Calculated properties

Q: What does r²SCAN, from the optical spectrum give for Zr4InC3 in P6_3/mmc?
A: The ωp,intra is 3.09 eV.